- cubic AlNbO4 [F-43m]: GGA-PBEsol lowest optical-branch frequency at the BZ center (negative for an imaginary mode) 50.95 cm^-1, ⟨ε_∞⟩ 2.318, zero-frequency electronic refractive index (directional average) 1.523, n_e − n_o 0.000
- rhombohedral La3N2 [R-3m]: HSE06+D3(BJ) lowest optical-branch frequency at the BZ center (negative for an imaginary mode) 67.32 cm^-1
- rhombohedral Pd2CuSn4 [R-3m]: PET-OMAD-S (machine-learned potential) lowest optical-branch frequency at the BZ center (negative for an imaginary mode) 58.00 cm^-1
- tetragonal Ca2SnO4 [I4/mmm]: GGA-PBEsol lowest optical-branch frequency at the BZ center (negative for an imaginary mode) -98.35 cm^-1
- cubic FeNbF6 [Fm-3m], +1% biaxial strain in (001), no Poisson relaxation: GGA-PBEsol lowest optical-branch frequency at the BZ center (negative for an imaginary mode) 55.85 cm^-1
- hexagonal Al2C [P63/mmc]: r²SCAN lowest optical-branch frequency at the BZ center (negative for an imaginary mode) 88.91 cm^-1
- trigonal MgCdMn4Te6 [P3m1]: SevenNet-0 (machine-learned potential) (remark: not the ground state) lowest optical-branch frequency at the BZ center (negative for an imaginary mode) 17.40 cm^-1
- ThCr2Si2-type SrCo2Si2, (001) biaxial strain, ε = -1%: HSE lowest optical-branch frequency at the BZ center (negative for an imaginary mode) 154.9 cm^-1
- V6MoW3 [Amm2], on the lattice of Nb6MoW3: PET-MAD-S 1.6 (machine-learned potential) lowest optical-branch frequency at the BZ center (negative for an imaginary mode) 75.49 cm^-1
- Ag2HgSnS2Se2 [Fmm2], +2.4% biaxial strain in the (001) plane, other dimensions held: PET-OMAD-S (machine-learned potential) lowest optical-branch frequency at the BZ center (negative for an imaginary mode) 28.29 cm^-1
- rhombohedral Co3PtGeSi3 [R3]: r²SCAN lowest optical-branch frequency at the BZ center (negative for an imaginary mode) 103.8 cm^-1
- BeAg2PbTe3Se [P1]: r²SCAN lowest optical-branch frequency at the BZ center (negative for an imaginary mode) 29.66 cm^-1
- cubic Mo3Sb [Pm-3n]: PET-OMat-S (machine-learned potential) lowest optical-branch frequency at the BZ center (negative for an imaginary mode) 110.7 cm^-1
- cubic AlP, uniaxial strain ε = +3.6% along [111]: GGA-PBEsol lowest optical-branch frequency at the BZ center (negative for an imaginary mode) 413.9 cm^-1, ⟨ε_∞⟩ 8.404, zero-frequency electronic refractive index (directional average) 2.899, n_e − n_o 0.054; vs measured: unstrained AlP (F-43m): electronic permittivity 7.5 (300 K); unstrained AlP (zincblende, F-43m): refractive index 3 (at 500 nm)
- MgCd2Zn2O5 [R3m], -1% biaxial strain in the (10-10) plane: HSE lowest optical-branch frequency at the BZ center (negative for an imaginary mode) 35.05 cm^-1
- rhombohedral SrNiAuZn [R3m], at the lattice parameters of SrNiCuZn: HSE lowest optical-branch frequency at the BZ center (negative for an imaginary mode) 84.55 cm^-1
- orthorhombic Ag2In [Cmcm], (001) biaxial strain, ε = -1.5%: HSE lowest optical-branch frequency at the BZ center (negative for an imaginary mode) 54.82 cm^-1
- Ca2Ta2O7 [C2/m]: r²SCAN lowest optical-branch frequency at the BZ center (negative for an imaginary mode) 69.53 cm^-1, ⟨ε_∞⟩ 3.204, zero-frequency electronic refractive index (directional average) 1.790
- BaMgPd2Zn2 [P-3m1], -0.5% biaxial strain in the (11-20) plane: PET-OMat-S (machine-learned potential) lowest optical-branch frequency at the BZ center (negative for an imaginary mode) 59.39 cm^-1
- black P, [100], [001] shear strain component = +4.5%: LDA lowest optical-branch frequency at the BZ center (negative for an imaginary mode) 105.2 cm^-1
- monoclinic Na2Pb2S3 [C2/m], uniaxial strain ε = +1.5% along [001]: r²SCAN lowest optical-branch frequency at the BZ center (negative for an imaginary mode) 34.30 cm^-1, ⟨ε_∞⟩ 5.845, zero-frequency electronic refractive index (directional average) 2.418
- orthorhombic Ca2Pt5AuAl4 [Cmmm], uniaxial strain ε = -0.75% along [001]: GGA-PBEsol lowest optical-branch frequency at the BZ center (negative for an imaginary mode) 29.79 cm^-1
- trigonal KGeO6I [P312], uniaxial strain ε = +2.4% along [1-100]: r²SCAN lowest optical-branch frequency at the BZ center (negative for an imaginary mode) 106.0 cm^-1, ⟨ε_∞⟩ 2.920, zero-frequency electronic refractive index (directional average) 1.709
- monoclinic RuPSe [P21/c], (001) biaxial strain, ε = +1.5%: PET-OMat-S (machine-learned potential) lowest optical-branch frequency at the BZ center (negative for an imaginary mode) 125.0 cm^-1
- tetragonal Ca3Pt4Zn [I4/mmm]: r²SCAN lowest optical-branch frequency at the BZ center (negative for an imaginary mode) 53.32 cm^-1
- hexagonal BN [P-6m2]: LDA lowest optical-branch frequency at the BZ center (negative for an imaginary mode) 55.50 cm^-1
- rhombohedral Zn2BiSbO6 [R-3]: r2SCAN+D3(BJ) lowest optical-branch frequency at the BZ center (negative for an imaginary mode) -30.75 cm^-1, ⟨ε_∞⟩ 4.660, zero-frequency electronic refractive index (directional average) 2.159, n_e − n_o 0.080
- Sn2Ge3S2Te3 [Cm], +1% uniaxial strain along [100]: GGA-PBEsol lowest optical-branch frequency at the BZ center (negative for an imaginary mode) 38.51 cm^-1
- trigonal In2GaNAs2 [P3m1]: r²SCAN lowest optical-branch frequency at the BZ center (negative for an imaginary mode) 39.10 cm^-1
- trigonal RuNi2Al3 [P-3m1]: SevenNet-l3i5 (machine-learned potential) lowest optical-branch frequency at the BZ center (negative for an imaginary mode) 130.5 cm^-1
- orthorhombic MgZn4SeTe4 [Imm2], uniaxially strained by +2.4% along [001], zero transverse strain: r²SCAN lowest optical-branch frequency at the BZ center (negative for an imaginary mode) 39.20 cm^-1, ⟨ε_∞⟩ 6.974, zero-frequency electronic refractive index (directional average) 2.641
- Zn2SnSiAs4 [I-42m], at 0.5 GPa: r²SCAN lowest optical-branch frequency at the BZ center (negative for an imaginary mode) 70.88 cm^-1